Simulation summary

With MS0, we obtain for Ca3Hf2SnN6 (space group C2/m) a me* of 0.41 m₀.
With DFT-r2SCAN, we obtain for neutral antisite Hf on the Cu sublattice in tetragonal CuRh2Hf (space group P4/mmm) (simulation box of 32 atoms) a density of states within about 0.4 eV of the Fermi energy of 0.466 states/eV per atom.
Calculations on a neutral Ag-on-Au antisite (next to 1 Ag and 7 In) in Au3Ag2In4 (space group P3m1) (36-atom cell) with DFT-r2SCAN yield a density of states within about 0.4 eV of the Fermi energy of 0.339 states/eV per atom.
Calculations on a neutral O monovacancy (site 1 of 3) in monoclinic La6CO5 (space group C2/m) (simulation box of 36 atoms) with DFT-r2SCAN yield a density of states within about 0.4 eV of the Fermi energy of 0.421 states/eV per atom.
With DFT-PBEsol, we obtain for a Bi-for-Be substitution in zinc-blende BeSe (substituted fraction x = 1/27) (remark: doubtful) a net μ_spin per cell of 0.249 μ_B and a highest spin moment of any atom of 0.045 μ_B.
Calculations on neutral antisite P on the Br sublattice in tetragonal Zn2PBr (space group I-42d) (simulation box of 32 atoms) with HISS (remark: doubtful) yield a net μ_spin per cell of 2 μ_B.
With r2SCAN+rVV10, we obtain for a Co-for-Cu substitution in monoclinic Al2Cu2SSe3 (space group C2) (x_Co = 12.5%) a net μ_spin per cell of 2 μ_B and a highest spin moment of any atom of 1.827 μ_B.
With DFT-HSE06, we obtain for rhombohedral BiMoF6 (space group R-3) a magnetization M of 0.38 Bohr magnetons per atom.
Calculations on the (100) surface of Ta2AuAl (space group I4/mmm) (5.8 Å film) with DFT-r2SCAN yield a γ_surf of 2.41 J m⁻².
With r2SCAN+SOC, we obtain for a (100)-oriented surface of tetragonal Mo4V3 (space group I4/mmm) (film thickness 6.1 Å) a density of states within about 0.2 eV of the Fermi energy of 1.097 states/eV per atom.
Calculations on a (11-20)-oriented surface of trigonal Zn2SrP2 (space group P-3m1) (film thickness 6.1 Å) with DFT-PBEsol yield a conduction band minimum below the vacuum level of 3.13 eV.
Calculations on monoclinic Pd2YSr (space group Pm) with DFT-HSE06 (remark: doubtful: it includes the strain energy of another functional's geometry) yield an excess enthalpy over a mechanical mixture of Cmcm YPd and Cmcm SrPd of 64.89 meV atom⁻¹.
With DFT-r2SCAN, we obtain for rhombohedral ZnRh4Sc3 (space group R-3m) a unit-cell edge length a of 4.459 angstrom, a c-axis length of 21.78 angstrom, a calculated density of 8.130 g/cm^3, an average nearest-neighbor distance of 2.661 angstrom and a minimum nearest-neighbour distance of 2.618 angstrom.
With DFT-HSE06, we obtain for a S-for-O substitution (next to 1 Al) in tetragonal Al2Ca3O6 (space group I4/mmm) (substituted fraction x = 1/30) a calculated widest gap in the density of states around EF of 4.220 eV and a calculated energy gap between occupied and unoccupied states of 4.220 eV.
With rev-vdW-DF2, we obtain for a neutral Se vacancy (site 3 of 4) in TaNb2MoSe8 (space group Pmm2) (24-atom cell) a density of states within about 0.4 eV of the Fermi energy of 0.501 states/eV per atom.
Calculations on a (100)-oriented surface of tetragonal K2CsAsO4 (space group I-42m) (film thickness 15.9 Å) with HSE03 yield an E_vac − E_VBM of 5.94 eV.
With PBEsol+D3, we obtain for a (110)-oriented surface of monoclinic ordered Ba0.2Ca0.8Te (space group C2/m) (film thickness 8.6 Å) (remark: doubtful: it includes the strain energy of another functional's geometry) a γ_surf of 0.89 J m⁻².
With r2SCAN+D3(BJ)-ATM, we obtain for a neutral F monovacancy in a sheet of Ti2CF2 (45-atom cell, chemical potentials of the pure elements) a ΔEf of 5.84 eV.
Calculations on a (11-20)-oriented surface of trigonal BiHgCsF6 (space group P312) (film thickness 12.5 Å) with DFT-r2SCAN yield a calculated band gap Eg of 4.00 eV.
Calculations on a Ga-for-Sn substitution (site 1 of 3) in monoclinic ordered Sn0.1875Ge0.8125 (space group Cm) (substituted fraction x = 1/6) with r2SCAN+SOC (remark: doubtful: it includes the strain energy of another functional's geometry) yield a substitutional energy of -0.22 eV.
With DFT-r2SCAN, we obtain for the (0001) surface of In2Se (space group P63/mmc) (22.5 Å film) an average nearest-neighbor distance of 2.975 angstrom, a z_max − z_min of the slab's atomic positions of 20.60 angstrom and a minimum nearest-neighbour distance of 2.962 angstrom.
Calculations on triclinic Al5Ag4 (space group P-1) with EAM (force field) yield a frequency of the lowest Γ-point optical mode (negative values denote imaginary frequencies) of 64.62 cm-1.
With DFT-HSE06, we obtain for a (11-20)-oriented surface of hexagonal AuSrP (space group P-6m2) (film thickness 6.4 Å) a conduction band minimum below the vacuum level of 3.59 eV.
Calculations on rhombohedral Bi2PoSe2 (space group R3m) with rVV10 yield an atomic volume of 32.4 A^3/atom.